## H–Si(100)(2×1) with one Si–H bond per dimer atom, those unreacted Si-H bonds that were held in place (3 per cell) around the step Si-H* + Hf(MeCp)2Me(OMe) → Si-Hf(MeCp)2(OMe)* + CH4, A_cell = 1.2 nm²
finite-field PBEsol results
remark: not checked against measurements; each bond is taken as a local mode
summed infrared intensity of their stretches (before the step, field normal to the surface): 41 km/mol